Compound & Space group & Case & Theory & Remark & Result \\
\hline
the aqueous reaction HF + SiF3(Si(GeH3)(SiH3)2) → SiF4 + SiH(GeH3)(SiH3)2 & - & undissociated molecules at 1 mol/L in pure water, no explicit solvent & LC-ωPBE-D3(BJ)/SMD//B3LYP-D4 & checked against only a few measurements; the continuum hydrates HF too weakly & ΔG$_{rxn}$ at 25 °C -99.7 kJ/mol \\
reaction Al(C2H5)(dmap)* → Al(C2H5)* + dmap* on Al/Cu-terminated η2-CuAl(001) (axes b < c < a) & - & dmap: 1-dimethylamino-2-propoxide & harmonic transition-state theory on RPBE//rev-vdW-DF2 & DFT didn't follow the whole path & log10 k$_{f}$(200 °C) in s⁻¹ 3.4; log10 k$_{f}$(300 °C) in s⁻¹ 5.1; log10 k$_{f}$(400 °C) in s⁻¹ 6.2; log10(k$_{rev}$/s⁻¹) at 300 °C, per site at unit coverages 6.5 \\
zincblende boron phosphide & #216 & Cr$_{B}$, neutral, 3 unpaired electrons & HSE06 (partly with r2SCAN force constants) + T-matrix & not checked against measurements; leaves out scattering by the defect's spin or reorientation; rough, as its electronic state depends on the k-points; rough, as an atom is too loosely held to be harmonic & f$_{res}$,min from the phonon scattering phase shifts, sharp or broad resonance 1.0 THz \\
PH$_{3}$ adsorbed on AlN(0001) with 3/4 ML F (three F per four top Al atoms) & - & coverage 1.00 per nm², intact & r2SCAN+rVV10 & the slab has an unscreened polarization field; a bond of the surface opens & slab deformation energy 0.57 eV; adsorbate deformation energy 0.23 eV; interaction energy (E$_{int}$) of the distorted fragments, adsorbate and surface -2.64 eV; nonlocal correlation contribution to the adsorption energy (dispersion) -0.16 eV; ΔE$_{ZPE}$ on adsorption 0.12 eV; highest-frequency harmonic mode of the adsorbate 2533 cm⁻¹ \\
hexagonal GaN (P63mc) with F substituting for 2.78% of the N atoms (1.2×10²¹ cm⁻³) & - & periodic array of neutral dopants, at the undoped r2SCAN lattice, site symmetry m, no spin-orbit coupling & DFT (r2SCAN) & not checked against measurements; another form is close in energy, and other methods may prefer it; one dopant per cell can't show mixed charge states & free-carrier-to-dopant ratio n$_{free}$/N$_{dop}$ (carriers in host bands) 0.00 \\
adlayer of tmeda on Al-terminated Ni2Al3(10-11) & - & 1.93 nm² cell, tmeda: tetramethylethylenediamine & RPBE//rev-vdW-DF2 & not checked against measurements & adsorption energy per adsorbate averaged over the adlayer, 0.5 per square nanometre, negative if bound -0.25 eV; adsorption energy per adsorbate averaged over the adlayer, 1.0 per square nanometre, negative if bound -0.07 eV; adsorption energy per adsorbate averaged over the adlayer, 1.6 per square nanometre, negative if bound 0.17 eV; adsorption energy per adsorbate averaged over the adlayer, 2.1 per square nanometre, negative if bound 0.12 eV \\
a-InGaZnO (In:Ga:Zn = 3:1:2) & - & O atom (bonded to 1 In and 2 Ga; 2.67 Å from the defect) at an O vacancy holding two H (charge 0; as two H on metals; the missing O was bonded to 1 In and 2 Zn; nearest metals Zn at 2.0 Å, In at 2.0 Å, Zn at 2.3 Å, In at 3.2 Å and Ga at 3.5 Å) & LAK on r2SCAN geometries & such values missed their lab check; a learned potential made the glass & ¹⁷O QCC (C_Q) 4.95 MHz \\
reaction Ir(EtCp)(cod)* → Ir(cyclo[C(CHCH3)CHCHCHCH])(cod)* + H* on Ir(111) precovered with 3.7 CO per nm² & - & 1.61 nm² cell, cod: 1,5-cyclooctadiene & r2SCAN+rVV10//rev-vdW-DF2 & the same calculation in rev-vdW-DF2 missed its lab check on clean surfaces' barriers; it binds differently on the clean surface & transition-state energy relative to that on the clean surface, both referenced to the gas phase 0.01 eV \\
clean In$_{0.5}$Ga$_{0.5}$As(110) & - & O atom (bonded to Mo) of intact adsorbed MoO2Cl2, coverage 0.69 per nm² & PBEsol ΔSCF on r2SCAN+rVV10 geometries & not checked against measurements; the alloy is an ordered stand-in; less sure, as electrons probably drifted into a level that the hole pulls down & O 1s core-electron binding energy shift (ΔCEBE) relative to O bound to Mo in an isolated MoO$_{2}$Cl$_{2}$ molecule -2.75 eV \\
cubic diamond (carbon) & - & Se$_{C}$, charge -1, spin 1/2, about Cs symmetry, nucleus: Se with 4 C at 1.84 to 1.87 Å, part of the defect and with the most spin & DD-PBE0 on HSE06 geometries & this charge is never the stable one; probably depends on the cell's size; the isotropic part lacks core polarization & A$_{iso}$(⁷⁷Se) -20.1 MHz; ⁷⁷Se anisotropic HFCC A$_{dip}$ (A∥ = A$_{iso}$ + 2A_dip) 123 MHz \\
a-InGaZnO (In:Ga:Zn = 3:2:1) & - & O atom (bonded to 3 In and 1 Zn at 1.96 to 2.22 Å), defect-free, quenched sample 5 & r2SCAN with semicore states & such values missed their lab check; a learned potential made the glass & ¹⁷O QCC (C_Q) 1.81 MHz \\
clean MgO(100) & - & surface Mg atom (bonded to 5 O, and to N of the adsorbate; 0.1 Å above the adsorbate-free surface's top heavy atom) beside intact adsorbed SiH3(NMe2), coverage 0.71 per nm² & PBEsol ΔSCF on r2SCAN+rVV10 geometries & its lab check passed, but had no case like this; its calibration, in a metal, may not carry over & Mg 2p3/2 core ionization energy (relative to the vacuum level of the surface with no adsorbate, calibrated using one experimental peak) 53.62 eV \\
SiI$_{2}$ adsorbed on CsCl-type RuSi(110), Ru/Si termination, Si precoverage 10.3 nm⁻² & - & 0.97 nm² cell & rev-vdW-DF2 & - & shortest Si_ads–Si_surf distance 2.34 angstrom; longest I-Si bond length in the adsorbate 2.50 angstrom \\
unpassivated Si(111) surface in the 2×2 adatom–rest-atom structure & - & C atom (bonded to H, C and N; one of 2 alike) of intact adsorbed pyridine, coverage 0.65 per nm² & r2SCAN+rVV10 & the real surface's full reconstruction is left out & internuclear distance of the carbon-hydrogen bond 1.08 angstrom; C-C bond distance 1.34 angstrom; internuclear distance of the carbon-nitrogen bond 1.41 angstrom; height h above the top non-H atom of the adsorbate-free slab 1.2 angstrom \\
GaAs (gallium arsenide) & #216 & As_Ga at the As core of the perfect 60° dislocation, Burgers vector 1/2⟨110⟩, line along ⟨110⟩, glide plane (111), core structure: glide set, with a 5/7 ring and a single period, one defect per 16.0 Å of line & DFT (r2SCAN) & - & nearest-neighbor distance of As at the dislocation core, charge state 0 2.46 angstrom; Löwdin charge on As at the dislocation core in charge state 0 0.16 e; distance r from the core center, most stable site, charge state 0 2.9 angstrom; excess Voronoi volume, in the undecorated dislocation core, of the lowest-energy site for defect charge 0 0.4 % \\
intermediate of the gas-phase ligand exchange Sc(Me-amd)Cp2 + SiH2Cl2 → ScCp2Cl + SiH2ClN(C(CH3)(NCH3))(CH3) & - & singlet, with both the old and the new bonds; Me-amd: N,N'-dimethylacetamidinate & ωB97X-D3(BJ) & - & d(Si–N) for the bond formed by the reaction 1.91 angstrom; Mayer bond order for the silicon–nitrogen bond established in the course of the reaction 0.70 \\
solid Fe(C4H6O2)(CO)4 (C4H6O2 has SMILES C=CC(=O)OC) & - & molecular crystal, space group P21/c, 4 formula units per primitive cell & r2SCAN-D4//rev-vdW-DF2 & the same calculation in rev-vdW-DF2 missed its lab check on differences between like compounds & energy of sublimation in the static-lattice approximation 88.9 kJ/mol; molar enthalpy of sublimation at T = 298 K, taken as the electronic sublimation energy minus 2RT 84.0 kJ/mol; D4 term of the sublimation energy excluding zero-point and thermal effects 47.8 kJ/mol \\
hexagonal La$_{2}$O$_{3}$(0001) with 3.3 HBr nm⁻² adsorbed on the initially clean surface & - & 1.20 nm² cell & r2SCAN+rVV10 & a rebuilt layer, which a real surface needn't reach & average Bader charge, before surface modification, on surface La atoms that receive 1 added Br 2.09 e; q_La from Bader analysis, averaged over surface La with 1 bonded added Br, after modification 2.10 e; starting mean length of the surviving La–O back bonds at surface La to which 1 added Br will be bonded 2.545 angstrom; average length of the unbroken La–O back bonds after surface modification, for surface La atoms with 1 added Br attached 2.483 angstrom \\
W/o-Hf$_{0.5}$Zr$_{0.5}$O$_{2}$/W stack in short circuit ((001)-oriented Pca2_1 film, (110)-oriented metal) & - & 8 cation planes thick, ordered alloy, bcc W strained to fit the film, abrupt single-domain model, polarization counted from cubic fluorite, with 1/2 H added for each outermost cation at its top interface & RPBE on r2SCAN+rVV10 geometries & not checked against measurements; such voltages were far off in lab checks, mostly with the wrong sign & built-in bias from the top-minus-bottom electron barrier difference at zero electric displacement 0.02 V \\
HfZrO$_{4}$ (HZO) & #7 & Al$_{Zr}$–H$_{i}$ center, polar orthorhombic phase, Hf and Zr in alternate (001) planes, charge -1, spin 1/2, about C1 symmetry & hybrid DFT (HSE06) & this charge is never the stable one & net unpaired spin on all aluminum atoms combined 0.00 electrons; net unpaired spin on all hydrogen atoms combined 0.01 electrons; net unpaired spin on all hafnium atoms combined 0.14 electrons; net unpaired spin on all oxygen atoms combined 0.31 electrons; net unpaired spin on all zirconium atoms combined 0.54 electrons \\
a-InGaO (In:Ga = 2:1) & - & In atom (neighbours O at 2.08, 2.14, 2.17, 2.17, 2.24 and 2.29 Å; nearest metal Ga at 3.23 Å; 2.13 Å from the defect) at an O vacancy (charge +2; the missing O was bonded to 3 In; nearest metals In at 1.8 Å, In at 2.1 Å, In at 2.5 Å, In at 3.3 Å and Ga at 3.3 Å) & r2SCAN ΔSCF & not checked against measurements; a learned potential made the glass; includes a lasting rearrangement of the glass; without the cell's charged background, about 0.2 eV higher per unit of positive charge & ΔE$_{B}$(In 3d) with respect to the pristine-film In average -0.47 eV \\
PF$_{3}$-precovered Ru(0001) (2.9 PF$_{3}$ per nm²) with adsorbed CH$_{3}$ & - & 1.02 nm² cell & rev-vdW-DF2 & this method missed its lab check on clean surfaces & adsorption energy, with more negative values meaning stronger binding -2.50 eV; weakening of adsorption relative to the clean surface (positive if weaker) -0.01 eV \\
homogeneous gas-phase protolytic reaction between MoOCl$_{4}$ and CH$_{3}$SH producing MoO(CH$_{3}$S)Cl$_{3}$ and HCl & - & - & ωB97M-V//ωB97X-D3(BJ) & this method missed its lab check on activation energies & activation enthalpy at 298 K relative to the separated reactants on the singlet surface 13.4 kJ/mol \\
gas-phase oxidative addition Ir(C$_{2}$H$_{4}$)(acac) + CH$_{3}$CH$_{2}$I -> Ir(C$_{2}$H$_{4}$)(C$_{2}$H$_{5}$)(acac)I (acac = acetylacetonate) & - & acac: acetylacetonate & transition-state theory with Eckart tunneling on PBE0-D3(BJ)//ωB97X-D3(BJ) & the same calculation in ωB97M-V missed its lab check on rates; overstated, as the saddle lies below the reactants; may be far slower at low pressure; backside and radical paths weren't searched & log10 of the high-pressure-limit rate constant (cm³ molecule⁻¹ s⁻¹) at 100 °C -9.7; log10 of the high-pressure-limit rate constant (cm³ molecule⁻¹ s⁻¹) at 200 °C -10.3; log10 of the high-pressure-limit rate constant (cm³ molecule⁻¹ s⁻¹) at 300 °C -11.2; log10 of the high-pressure-limit rate constant (cm³ molecule⁻¹ s⁻¹) at 400 °C -11.8 \\